First-principles data

When V<sub>6</sub>Fe<sub>7</sub> (R-3m) is calculated with SevenNet-0 (machine-learned potential), the bulk elastic modulus is 191 GPa.
When KBaBi (P6<sub>3</sub>/mmc) is calculated with PBEsol, the bulk elastic modulus is 22 GPa.
We ran PET-OMAD-S (machine-learned potential) on PbSnSTe (P21/m) and found that its bulk elastic modulus is 46 GPa.
When Zr<sub>6</sub>RuTe<sub>2</sub> (P-62m) is calculated with PBEsol, the bulk elastic modulus is 126 GPa.
We ran r2SCAN on Ca2V2O7 (C2/m) and found that its bulk elastic modulus is 79 GPa.
We ran PET-MAD-S 1.6 (machine-learned potential) on YZrZn<sub>2</sub> (Fm-3m) and found that its bulk elastic modulus is 75 GPa.
We ran PBEsol on MgCdZnO3 (P2/m) and found that its bulk elastic modulus is 160 GPa.
When pyrite PdSe<sub>2</sub> is calculated with r2SCAN (remark: doubtful: differences from other cells or methods may come from unequal k-meshes, smearings or other settings), the bulk elastic modulus is 91 GPa.
We ran PET-MAD-S 1.6 (machine-learned potential) on RuPtP (F-43m) and found that its bulk elastic modulus is 240 GPa.
We ran PET-OMat-S (machine-learned potential) on TiPtCu<sub>2</sub> (P2<sub>1</sub>/m) and found that its bulk elastic modulus is 160 GPa.
We ran MACE-MPA-0 (machine-learned potential) on Cu<sub>2</sub>CdSnSe<sub>3</sub>Te (Cm) and found that its bulk elastic modulus is 46 GPa.
We ran MACE-MPA-0 (machine-learned potential) on Zr<sub>6</sub>ZnSb<sub>2</sub> (P-62m) and found that its bulk elastic modulus is 101 GPa.